- Al4CuGaO8 in F-43m, neutral Li interstitial (Li_i), 28-atom cell: r²SCAN mean density of states in a window of roughly ±0.4 eV centred on EF 0.068 states/eV per atom
- BiInMnTe4 in R3m: LDA mean density of states in a window of roughly ±0.2 eV centred on EF 0.399 states/eV per atom, electron spin polarization in an energy window around EF 11.81 %, maximum local spin moment 4.454 μB